Q: What does DFT (r2SCAN) give for neutral Ti$_{\mathrm{Cr}}$ (next to 3 C and 3 N) in Ti$_4$Cr$_2$C$_3$N$_3$ [No. 156] (48-atom host supercell, chemical potentials taken from the elemental phases)?
A: The formation energy is -2.21 eV.

Q: What does r²SCAN+rVV10 give for a (110) slab of BeH$_2$ [No. 122] (thickness t = 13.9 Å)?
A: The surface energy σ is 1.04 J/m2.

Task: estimate the PET-OMat-S (machine-learned potential) result for neutral Ga$_{\mathrm{La}}$ in ordered LaNi$_2$In$_{0.5}$Ga$_{1.5}$ [No. 115] (30-atom host supercell, chemical potentials taken from the elemental phases).
Answer: formation energy 2.69 eV

Task: estimate the BEEF-vdW result for CuAuSn8 [C222] (remark: doubtful: it includes the strain energy of another functional's geometry).
Answer: AuSn$_4$–CuSn$_4$ mixing energy (Ccce endmembers as reference) 1.578 meV atom⁻¹